Simulation summary

Within ωB97M-V//r2SCAN+rVV10, the reaction O-H* + O-Co(iPr-amd)* → (O)2Co* + HiPr-amd (later ligand exchange; following O-H* + Co(iPr-amd)2 → O-Co(iPr-amd)* + HiPr-amd; the grafted Co is bonded to one O of the surface; iPr-amd = N,N'-diisopropylacetamidinato) on amorphous SiO$_{2}$ with 4.1 OH/nm² (cell cross-section 1.45 nm² parallel to the surface) (remark: not checked against measurements; may be largely strain; one patch of a glass that a learned potential made; the reference surface isn't in its lowest form) is found to have a desorption energy of the gaseous product of 2.36 eV.